{"compound": "ReMo₃S₇Se", "space_group": "P3m1, No. 156", "method": "rVV10", "enthalpy of formation [eV atom⁻¹]": -0.76}
{"compound": "HgZnSSe", "space_group": "R3m", "method": "HSE06", "enthalpy of formation [eV atom⁻¹]": -0.54}
{"compound": "Ni2In5", "space_group": "C2/m", "method": "r2SCAN", "remark": "doubtful: it includes the strain energy of another functional's geometry", "enthalpy of formation [eV atom⁻¹]": 0.07}
{"compound": "Nb2WTa5", "space_group": "Imm2", "method": "HSE06", "remark": "doubtful: it includes the strain energy of another functional's geometry", "enthalpy of formation [eV atom⁻¹]": -0.02}
{"compound": "CaV2O4", "space_group": "Fd-3m", "method": "r2SCAN", "enthalpy of formation [eV atom⁻¹]": -2.79}
{"compound": "Ru₃Al₅", "space_group": "C2/m, No. 12", "method": "PBEsol", "enthalpy of formation [eV atom⁻¹]": -0.53}
{"compound": "PbSnSeTe", "space_group": "Amm2, No. 38", "method": "rVV10", "enthalpy of formation [eV atom⁻¹]": -0.40}
{"compound": "CaSc₂FeSe₆", "space_group": "R3̄, No. 148", "method": "SCAN", "remark": "doubtful: it includes the strain energy of another functional's geometry", "enthalpy of formation [eV atom⁻¹]": -1.35}
{"compound": "Fe2PtPdNi2", "space_group": "P4/mmm", "method": "r2SCAN", "enthalpy of formation [eV atom⁻¹]": -0.09}
{"compound": "W₂AlC", "space_group": "P6₃/mmc, No. 194", "method": "optB88-vdW", "enthalpy of formation [eV atom⁻¹]": -0.02}
{"compound": "Zr₂RhNiCu₂In₂", "space_group": "P4̄m2, No. 115", "method": "LDA", "remark": "doubtful: it includes the strain energy of another functional's geometry", "enthalpy of formation [eV atom⁻¹]": -0.41}
{"compound": "ZrNbC₂", "space_group": "P4/mmm, No. 123", "method": "LDA", "enthalpy of formation [eV atom⁻¹]": -0.81}
{"compound": "InGa₇Se₅S₃", "space_group": "P3m1, No. 156", "method": "LDA", "remark": "doubtful: it includes the strain energy of another functional's geometry", "enthalpy of formation [eV atom⁻¹]": -0.58}
{"compound": "Cr3Al4Ga4", "space_group": "Cm", "method": "BEEF-vdW", "remark": "doubtful: it includes the strain energy of another functional's geometry", "enthalpy of formation [eV atom⁻¹]": -0.05}
{"compound": "FePtPdCu", "space_group": "F-43m", "method": "r2SCAN+rVV10", "enthalpy of formation [eV atom⁻¹]": -0.22}
{"compound": "CdAl₄P₄S", "space_group": "R3m, No. 160", "method": "SCAN", "remark": "doubtful: it includes the strain energy of another functional's geometry", "enthalpy of formation [eV atom⁻¹]": -0.76}
{"compound": "W₂SSe₃", "space_group": "P3m1, No. 156", "method": "r2SCAN+rVV10", "enthalpy of formation [eV atom⁻¹]": -0.69}
{"compound": "Pt₂Cu₇", "space_group": "Immm, No. 71", "method": "r2SCAN", "enthalpy of formation [eV atom⁻¹]": -0.04}
{"compound": "GeSi7C2", "space_group": "Cm", "method": "PBEsol", "enthalpy of formation [eV atom⁻¹]": 0.24}
{"compound": "PbHg3S2Se2", "space_group": "Pmm2", "system": "Aem2 order", "method": "r2SCAN", "enthalpy of formation [eV atom⁻¹]": -0.26}
{"compound": "WSi₄C₅", "space_group": "P3m1, No. 156", "method": "rMS-RPBEl", "enthalpy of formation [eV atom⁻¹]": -0.01}
{"compound": "GaLuO₃", "space_group": "Cmcm, No. 63", "method": "PBEsol", "enthalpy of formation [eV atom⁻¹]": -2.76}
{"compound": "Pt₃S₂Se₂Te₂", "space_group": "P3m1, No. 156", "method": "rev-vdW-DF2", "enthalpy of formation [eV atom⁻¹]": -0.36}
{"compound": "Ag2SnTiTe4", "space_group": "Fmm2", "method": "r2SCAN", "enthalpy of formation [eV atom⁻¹]": -0.31}